DFT results

At the PBE level, cubic VN(110) (F$\bar{4}$3m) (7.7 Å slab) shows a surface energy per unit area of 1.47 J m⁻². At the PBEsol level, hexagonal Co$_{3}$Ga(0001) (P6$_{3}$/mmc) (4.0 Å slab) shows a surface energy per unit area of 1.88 J m⁻². According to MEAM (force field), monoclinic MnFe$_{2}$Ni$_{3}$(001) (P2/m) (12.2 Å slab) has a surface energy per unit area of 1.89 J m⁻². At the PBE level, orthorhombic IrNiGeSi(100) (Pmn2$_{1}$) (3.5 Å slab) shows a surface energy per unit area of 1.31 J m⁻². At the PBE level, the (100) surface of rutile VO2 (P42/mnm) (9.2 Å film) shows a surface energy per unit area of 0.46 J m⁻². At the PET-MAD-S 1.6 (machine-learned potential) level, hexagonal antiperovskite Ba$_{3}$NBi(10$\bar{1}$0) (6.7 Å slab) shows a surface energy per unit area of 0.42 J m⁻². At the MACE-MPA-0 (machine-learned potential) level, ScAlO$_{3}$ perovskite(001) (Pnma) (9.9 Å slab) shows a surface energy per unit area of 1.59 J m⁻². At the r²SCAN+rVV10 level, B20 NiSi(001) (P2$_{1}$3) (11.2 Å slab) (remark: doubtful: it includes the strain energy of another functional's geometry) shows a surface energy per unit area of 1.18 J m⁻².